DFT results

| Crystal | Space group | Case | Method | Remark | Surface energy γ [J m⁻²] |
|---|---|---|---|---|---|
| orthorhombic TiNiSi | Pnma | (001) surface, 7.0 Å film | LDA | doubtful: it includes the strain energy of another functional's geometry | 3.17 |
| platinum nickel silicide (PtNiSi2) | #26 | (010) slab, 11.7 Å slab | r²SCAN+SOC | doubtful: it includes the strain energy of another functional's geometry | 2.21 |
| C54 TiSi2 | Fddd | (001) surface, 8.4 Å film | LDA | - | 2.23 |
| SrRuO3 | Pnma | (001) surface, 8.3 Å film | r²SCAN | doubtful: it includes the strain energy of another functional's geometry | 1.35 |
| barium hafnium oxide (BaHfO2) | #160 | (11-20) slab, 3.7 Å slab | PBE | - | 0.12 |
| stannous fluoride(111) surface | #225 | 6.7 Å slab | LAK | doubtful: it includes the strain energy of another functional's geometry | 0.01 |
| gallium(III) telluride(010) surface | #9 | 12.9 Å slab | PBE | - | 0.25 |
| InGa2Al2P5 | Imm2 | (100) surface, 7.8 Å film | PBE+D3 | doubtful: it includes the strain energy of another functional's geometry | 0.96 |
| PdAu2 | I4/mmm | (001) surface, 6.0 Å film | SevenNet-0 (machine-learned potential) | - | 0.95 |
| mercuric sulfate(100) surface | #31 | 6.6 Å slab | PBEsol | - | 0.30 |
| corundum-type indium oxide(0001) surface | - | 4.8 Å slab | WC | doubtful: it includes the strain energy of another functional's geometry | 1.23 |
| intermetallic NiCu(001) surface | #12 | 12.6 Å slab | AM05 | doubtful: it includes the strain energy of another functional's geometry | 2.51 |